Calculated properties

We ran DFT (r2SCAN) on a Zn atom (bonded to 4 O; 3.69 Å from the defect) at an O vacancy holding two H (charge +2; as one H on metal and a hydroxyl; the missing O was bonded to 2 In and 2 Zn; nearest metals Zn at 1.9 Å, In at 2.4 Å, Zn at 2.7 Å, In at 2.7 Å and Zn at 3.1 Å) in amorphous indium zinc oxide with an atomic In:Zn ratio of 1:2 (remark: such values missed their lab check; a learned potential made the glass; the sign means little, as η is near 1) and found that its quadrupole coupling C_Q of ⁶⁷Zn is 14.6 MHz and its field-gradient asymmetry η is 0.97. When the gas-phase dissociation Se(NH2)(NEt2) → Se(NH2) + NEt2 is calculated with ωB97M-V//ωB97X-D3(BJ) (remark: not checked against measurements), the bond dissociation energy at 0 K is 1.88 eV. We ran rev-vdW-DF2 on an ordered monolayer of the amine C6H7N (R-NH2 → RNH2*, R = phenyl) on adsorbate-free Rh(111) surface (areal density 4.6 nm⁻², 2-molecule supercell) (remark: not every molecule is bonded to the surface) and found that its mean number of bonds to the surface is 0.5 per molecule and its bond length from the molecule's N to the surface's Rh is 2.15 Å. When Se on Si's site at the 90° Shockley partial in Si [Fd-3m] (Burgers vector 1/6⟨112⟩, line along ⟨110⟩, glide plane (111), core structure: glide set, with the single-period reconstruction, one defect per 15.4 Å of line) is calculated with dielectric-dependent r²SCAN hybrid on r²SCAN geometries (remark: the same calculation in r2SCAN missed its lab check; the clean core has a lower form, which was corrected for), the binding energy to the dislocation (positive if they attract, Fermi level at mid-gap, charge 0 at the core and +1 in the bulk) is 1.28 eV. When the aqueous cleavage of the Sn-O bond of Sn(OH)3-OSn(OH)2CH3 (a cluster model of a tin-oxo resist) by HF with H3O⁺ (1 M pre-complexed etchant, +3 explicit H2O, new metal-ligand bond forms first) is calculated with PBE0-D3(BJ)/SMD//B3LYP-D4 (remark: this method missed its lab check; the metal has fewer neighbors than in many solids, so may react far more easily than its film; the metal may hold too few waters; ωB97M-V's barriers on metals are below measured ones; forms with a further bridge, which can be much lower, were left out), the Gibbs energy barrier at 25 °C (largest rise from the reactants or any minimum reached first) is 37.6 kJ/mol and the log10 of the Eyring rate per bond in s⁻¹ (25 °C, 1 mol/L of preassociated etchant) is 6.2. When the Si knock-on in SiC [P6_3mc] (polytype 4H, PKA site: one of the inequivalent sites, coordination: 4 C, cell: 192 atoms, 0 K, recoil angle: ~3° to [0001] and 3° to a bonded neighbor's direction, impact parameter: 0.1 Å to C at 1.9 Å along the recoil axis, recoil energy: 61.6 eV, one trajectory) is calculated with r²SCAN molecular dynamics, the kinetic energy of the struck atom (at 3.29 fs) is 49.29 eV, the kinetic energy of the struck atom (at 4.99 fs) is 27.45 eV, the kinetic energy of the struck atom (at 7.29 fs) is 9.14 eV, the kinetic energy of the struck atom (at 10.86 fs) is 4.63 eV, the kinetic energy of the struck atom (at 16.66 fs) is 2.73 eV and the kinetic energy of the struck atom (at 24.48 fs) is 1.41 eV. We ran ωB97M-V/SMD//B3LYP-D4 on OH⁻-induced splitting of Sc(OH)2(H2O)-NHSc(OH)2(H2O) (ScN model cluster) at its Sc–N bond under aqueous conditions (extra explicit H2O: 3, etchant: 1 mol/L, reaction type: hydrolysis) (remark: this method missed its lab check; includes the metal's uptake of water; the metal may hold too few waters; forms with a further bridge, which can be much lower, were left out) and found that its Gibbs energy of the product complex relative to the separated reactants (25 °C) is -150.2 kJ/mol. When HNMe2 adsorbed on hydroxylated tetragonal SrTiO3(001), SrO-ended, with 3.3 OH that bridge two Sr and 3.3 lattice OH per nm² (adsorbed as the whole molecule, 0.83 per square nanometre) is calculated with ωB97M-V//r²SCAN+rVV10 (remark: not checked against measurements; the real surface's reconstruction is left out; the surface is metastable, as it has a lower form), the adsorption energy (negative if bound) is -0.90 eV. When a Co-for-Mg substitution in MgO (q = +1) is calculated with HSE06 (partly with r²SCAN force constants) + T-matrix (remark: not checked against measurements; the defect's scattering is probably a little low; a charged defect's resonance can depend on the cell's size), the lowest resonant phonon-scattering frequency (sharp or broad, from the scattering phase shifts) is 11 THz. We ran DFT (r2SCAN) on an O atom (bonded to 1 In and 2 Ga; 1.92 Å from the defect) at an O vacancy with one H 2.5 Å away (charge +1; as H on metal; the missing O was bonded to 3 Ga; the metals nearest to the vacant site are Ga at 1.8 Å, Ga at 2.2 Å, Ga at 2.3 Å, Zn at 2.8 Å and Ga at 3.1 Å) in amorphous phase of In-Ga-Zn-O with 1:4:1 cation stoichiometry (remark: not checked against measurements; a learned potential made the glass; without the cell's charged background, about 0.2 eV higher per unit of positive charge; with the core hole its sign may differ) and found that its initial-state O 1s binding-energy shift (relative to its element's mean in the defect-free film) is -0.04 eV and its initial-state O 1s binding-energy shift (relative to the same atom without the defect) is 0.15 eV. When an Ir-for-Zn substitution in ZnO (charge +1, spin 1, about Cs symmetry, nucleus: Ir with 5 O at 2.01 to 2.14 Å, part of the defect and with the most spin) is calculated with DD-PBE0 on HSE06 geometries (remark: transition-metal guests' couplings missed their lab check; the orbital term is left out, and may be large; the isotropic part lacks core polarization), the axial ¹⁹³Ir hyperfine coupling b (A∥ = a + 2b) is -21.8 MHz. When an additional Br atom in a-TaN (in one cell, at the highest saddle of the easiest endless path, with nearby atoms N 2.36, Ta 2.36, Ta 2.50, Ta 2.83, Ta 2.87 Å away, without zero-point energy) is calculated with PBEsol on rescaled r²SCAN geometries (remark: not checked against measurements; a saddle's energy may be too low, if the glass itself settled; for H in metallic glasses such barriers are mostly above the measured ones; a learned potential made the glass), the activation energy of permeation (per atom, from Br2 gas) is 5.57 eV and the activation energy of diffusion is 5.92 eV. We ran HISS on a vanadium-for-Ga substitution in GaP (overall spin moment 2 μB when the defect charge is 0, 3 μB when it is -1) (remark: this method missed its lab check) and found that its transition level above valence band (0/-1) is 1.64 eV and its transition level below conduction band (0/-1) is 0.91 eV. We ran r²SCAN+rVV10 on the reaction N-SiH2(SiH3)* + NH3 → N-SiH2(NH2)* + SiH4 (co-reactant's ligand exchange; following N-H* + Si3H8 → N-SiH2(SiH3)* + SiH4; the grafted Si is bonded to one NH of the surface) on (0001) face of β-Si3N4 bearing 6.0 NH2 and 6.0 NH per 100 Å² (simulation cell of area 1.50 nm²) and found that its Hirshfeld charge of the reacting H atom (at the transition state) is 0.09 e, its highest occupied level of the slab (after the step, with any gaseous product gone, relative to vacuum) is -4.52 eV, its lowest unoccupied level of the slab (after the step, with any gaseous product gone, relative to vacuum) is -0.64 eV and its change in the cell's outward dipole (after the step, with any gaseous product gone, from the surface before the step) is 0.08 e Å. When a Zr atom (in C4H12N2Zr; bonded to 2 N, and to 3 O of the surface) of the adsorbed product of the step O-H* + O-Zr(NMe2)3* → (O)2Zr(NMe2)2* + HNMe2 (earlier: Zr(NMe2)4 binds at O-H and loses NMe2 as HNMe2) on hydroxylated hexagonal La2O3(0001), with 10.0 OH per nm² (coverage 0.83 per nm²) is calculated with PBEsol ΔSCF on r²SCAN+rVV10 geometries (remark: its lab check passed, but had no case like this; one of several forms of this termination; the surface is metastable, as it has a lower form; its calibration, in a metal, may not carry over; the product may have lower forms; a little less sure, as it converged slowly; less sure for a transition metal in a compound), the core-level Zr 3d5/2 binding energy (from the vacuum level of the adsorbate-free surface, calibrated to one measured line) is 183.43 eV. We ran LAK on r²SCAN geometries on an In atom (with a share of the trapped electrons; neighbours O at 2.16, 2.18 and 2.19 Å; nearest metal In at 3.20 Å; 1.82 Å from the defect) at an O vacancy (charge 0; the missing O was bonded to 4 In; nearest metals In at 1.8 Å, In at 2.0 Å, In at 2.4 Å, In at 2.7 Å and In at 3.9 Å) in amorphous In-Ga-Zn oxide (In:Ga:Zn = 10:1:1) (remark: such values missed their lab check, which had only other elements; a learned potential made the glass) and found that its quadrupole coupling C_Q of ¹¹⁵In is -322 MHz and its field-gradient asymmetry η is 0.47. When the band of the skeletal bend at C bonded to O and W (mixed with the skeletal bend at C bonded to O, two Ru and W; skeletal bend at W bonded to five C and four Ru; the lower in wavenumber of 2 such; 2 modes per cell) at the reacting site after the step W(CO)6 → W(CO)5* + CO* on bare ruthenium (0001) substrate (simulation cell of 1.0 nm²) is calculated with rev-vdW-DF2 (remark: not checked against measurements; the product may have lower forms), the infrared intensity (per cell, field normal to the surface) is 1.9 km/mol. We ran DFT (PBEsol) on Mn_6 on clean TaC(100) (adsorbed without reacting with the surface) (remark: the same calculation in r2SCAN+rVV10 missed its lab check) and found that its energy of the heaped or upright form less the flat-lying form is 0.25 eV. When vacancy-mediated migration of Pt in RhSi [Pnma] (Rh-substitutional, in a pair with V_Rh, axes chosen so that c > a > b) is calculated with RPBE on r²SCAN geometries (remark: not checked against measurements), the solute-vacancy binding energy (positive if they attract) is 0.18 eV. We ran ωB97M-V//ωB97X-D3(BJ) on the gas-phase abstraction Hf(N(CH3)2)3Cp + H → Hf(CH3NCH2)(N(CH3)2)2Cp + H2 and found that its Eckart tunneling factor at the highest transition state (100 °C) is 1.5, its Eckart tunneling factor at the highest transition state (200 °C) is 1.3, its Eckart tunneling factor at the highest transition state (300 °C) is 1.2 and its Eckart tunneling factor at the highest transition state (400 °C) is 1.1. When a Zn atom (bonded to 4 O at 1.92 to 2.07 Å; 3.6 Å from the defect's centre; 1.2 Å into the amorphous HfO2 from the interface) at an O vacancy (charge +2; 2.4 Å into the amorphous InGaZnO4 from the interface) in a stack of amorphous InGaZnO4 with an amorphous HfO2 overlayer is calculated with PBEsol ΔSCF on HSE06 geometries (remark: atoms' shifts narrowly missed their lab check; one small model of the interface; includes a wider rearrangement of the stack; atoms move off their sites), the core-level Zn 2p binding-energy shift (relative to the same atom without the defect) is 0.39 eV, the initial-state part of the Zn 2p shift (relative to the same atom without the defect) is 0.46 eV and the final-state (screening) part of the Zn 2p shift (relative to the same atom without the defect) is -0.07 eV. We ran spin-polarized r²SCAN+rVV10 on geometries relaxed without spin on a shorted capacitor of polar (Pca21) Hf0.5Zr0.5O2 (001) between Ti-ended TiN(111) electrodes (8 cation planes thick, ordered alloy, rock-salt TiN strained to fit the film, abrupt single-domain model, polarization counted from cubic fluorite, with V in place of all the outermost cations and 1/2 O added for each outermost cation at its top interface, polarized toward the top interface) (remark: the same calculation in HSE06 missed its lab check; sensitive to spin) and found that its electron barrier (interface that the polarization points away from) is 1.05 eV, its electron barrier (interface that the polarization points toward) is 2.30 eV, its hole barrier (interface that the polarization points away from) is 3.57 eV and its hole barrier (interface that the polarization points toward) is 2.33 eV. We ran r²SCAN+rVV10 on the reaction Zn-O + CH3OH → Zn-OCH3 + H-O of one molecule with one Zn-O bond in Zn2SiO4 in non-crystalline form (one 2.01-Å bond chosen as typical, the Zn under attack bonded to 4 O, the departing O to 1 Si and 3 Zn at 95°, 123° and 135° to that bond, molecule next to it, not yet reacted) (remark: a learned potential made the glass; other bonds change too) and found that its distance from the attacked Zn to the leaving O is 3.02 Å, its distance from the attacked Zn to the molecule's O is 3.14 Å, its distance from the molecule's O to the transferred H is 0.97 Å and its distance from the leaving O to the transferred H is 5.39 Å. We ran PBEsol on r²SCAN geometries on an extra Be atom in amorphous Ru50Ta50 (relaxed from the largest voids, mean over sites) (remark: the same calculation in r2SCAN missed its lab check; a learned potential made the glass; single hops understate the barrier to diffusion) and found that its barrier of the easiest single hop is 1.26 eV. When Hg on Zr's site in monoclinic ZrO2 [P21/c] (charge -1, spin 1/2, about C1 symmetry, nucleus: O with 3 Zr at 2.05 to 2.16 Å, 2.68 Å from the atom with the most spin) is calculated with hybrid DFT (HSE06) (remark: this charge is never the stable one), the isotropic ¹⁷O hyperfine coupling a is -3.82 MHz, the axial ¹⁷O hyperfine coupling b (A∥ = a + 2b) is -4.30 MHz, the quadrupole coupling eQVzz/h of ¹⁷O is -0.50 MHz, the field-gradient asymmetry η is 0.79, the net spin on the atom (in its Voronoi cell) is 0.024 electrons and the net s spin on the atom (in its PAW sphere) is 0.001 electrons. When polar orthorhombic HfO2 (Pca2₁) with N on 3.12% of anion sites, charge-compensated by vacancies on 1.56% of O sites (epitaxial (111) film, in-plane biaxial strain of +2%, Hf32O61N2 supercell) is calculated with DFT (PBEsol) (remark: not checked against measurements), the calculated band gap (counting any defect levels) is 3.40 eV. When a free-standing (001) film of 6 cation layers cut from polar orthorhombic (Pca21) Hf0.5Zr0.5O2 (polar axis c, Hf and Zr in alternate planes, 1×2 cell, with 2 × (OH⁻ added on the positive face and H⁺ added on the negative face), doped with 2 Sm for Hf and 1 O vacancy per 53 Å² cell, dopants in the outermost cation layer at the polarization's positive face) is calculated with r²SCAN+rVV10 (remark: not checked against measurements; includes a lasting rearrangement of the host; sensitive to the arrangement of H), the change on doping in the vacuum-level step (polarization's positive face minus polarization's negative face) is -0.27 eV. When a Cl atom (bonded to Si) of intact adsorbed SiCl2 on Ir(111) with a quarter monolayer of O adsorbed at fcc hollows in a (2×2) pattern (θ = 0.98 nm⁻²) is calculated with RPBE ΔSCF on r²SCAN+rVV10 geometries (remark: its lab check passed, but had no case like this; a bond of the surface opens), the core-level Cl 2p3/2 binding energy (from the Fermi level, calibrated to one measured line) is 198.85 eV. We ran rev-vdW-DF2 on solid Ho(C5H4SiMe3)3 (C5H4SiMe3 has SMILES C[Si](C)(C)c1cc[cH-]c1) (crystalline molecular solid, Pbca phase, Z = 8 per primitive cell) and found that its mean Ho-C bond length is 2.676 Å, its shortest intermolecular C-H contact is 2.69 Å, its shortest intermolecular H-H contact is 2.18 Å and its shortest intermolecular C-C contact is 3.47 Å. We ran r²SCAN+rVV10 on interstitial Co in 2H-MoTe2 [P6_3/mmc] (remark: this charge state isn't settled) and found that its distance from the Co atom to its nearest neighbour, Mo (charge +1) is 2.36 Å. When Ir(cyclo[CCHCHCHCH]) adsorbed on Al/Ir-terminated IrAl(110) precovered with 4.9 AlCl per nm² (A = 1.02 nm²) is calculated with RPBE//rev-vdW-DF2 (remark: the same calculation in rev-vdW-DF2 missed its lab check on clean surfaces; the layer rearranges into a higher form than its reference, and a lower one may exist; an adsorbed state may be short-lived), the formation energy (against Ir(s), CH4(g) and H2(g)) is 6.99 eV and the change in adsorption energy from the clean surface (positive if weaker) is -0.45 eV. We ran DFT (r2SCAN) on a Ti-for-Hf substitution paired with interstitial N in monoclinic HfO2 [P2_1/c] (charge +3, atom: Ti with 6 O at 1.84 to 2.34 Å and 1 N at 2.29 Å, part of the defect) and found that its Bader charge of Ti (ground state) is 2.25 e.